Calculated properties

According to PBEsol, a (010) slab of monoclinic Cd3Mg2Se2Te3 (Cm, No. 8) (film thickness 8.9 Å) has a surface formation energy of 0.33 J/m2. According to LDA, a (11-20) slab of rhombohedral ordered InAs0.4Sb0.6 (R-3m, No. 166) (film thickness 4.1 Å) (remark: doubtful: it includes the strain energy of another functional's geometry) has a surface formation energy of 0.51 J/m2. According to HSE06, a (110) slab of tetragonal InZnZr2 (P4/mmm, No. 123) (film thickness 8.6 Å) (remark: doubtful: it includes the strain energy of another functional's geometry) has a surface formation energy of 1.50 J/m2. According to r²SCAN, the (11-20) surface of Ti4AuGaC2 (P-6m2) (6.1 Å film) has a surface formation energy of 2.25 J/m2. At the r2SCAN+rVV10 level, a (110) slab of tetragonal ZnIr5Ta4 (P4/mmm, No. 123) (film thickness 8.1 Å) (remark: doubtful: it includes the strain energy of another functional's geometry) shows a surface formation energy of 3.22 J/m2. According to HISS+SOC, a (100) slab of orthorhombic PtCa2O4 (Pbam, No. 55) (film thickness 5.7 Å) (remark: doubtful: it includes the strain energy of another functional's geometry) has a surface formation energy of 2.05 J/m2. According to HSE06, a (001) slab of orthorhombic In2PtSc (Cmcm, No. 63) (film thickness 15.1 Å) (remark: doubtful: it includes the strain energy of another functional's geometry) has a surface formation energy of 1.29 J/m2. At the HSE06 level, the (100) surface of Hf2TiIrO8 (Cmm2) (10.0 Å film) (remark: doubtful: it includes the strain energy of another functional's geometry) shows a surface formation energy of 1.33 J/m2. At the r2SCAN+D3(BJ) level, a (11-20) slab of rhombohedral RhKSe2 (R3m, No. 160) (film thickness 7.7 Å) shows a surface formation energy of 0.87 J/m2. At the HSE06 level, the (100) surface of BaMgAl2Si (Imm2) (9.0 Å film) (remark: doubtful: it includes the strain energy of another functional's geometry) shows a surface formation energy of 0.71 J/m2. At the r²SCAN level, the (11-20) surface of In2Al3P4Sb (R3m) (4.1 Å film) shows a surface formation energy of 0.59 J/m2. According to PBEsol+SOC, a (001) slab of orthorhombic Al6Fe5 (Immm, No. 71) (film thickness 5.9 Å) has a surface formation energy of 2.14 J/m2. According to SCAN+rVV10, a (100) slab of tetragonal AlIn2Zr (I4/mmm, No. 139) (film thickness 4.1 Å) (remark: doubtful: it includes the strain energy of another functional's geometry) has a surface formation energy of 1.49 J/m2. Experiment gives Al (Fm-3m) a mean surface energy of 0.98 J/m² (crystal-vapor). At the LDA level, a (001) slab of cubic Al (aluminium) (P4_132, No. 213) (film thickness 10.4 Å) (remark: doubtful: it includes the strain energy of another functional's geometry) shows a surface formation energy of 1.03 J/m2. According to PBEsol+SOC, the (311) surface of Pu3Ga (Pm-3m) (5.4 Å film) (remark: not the ground state) has a surface formation energy of 1.46 J/m2. According to PBEsol, a (11-20) slab of rhombohedral ZrSrPI (R3m, No. 160) (film thickness 8.1 Å) has a surface formation energy of 0.70 J/m2.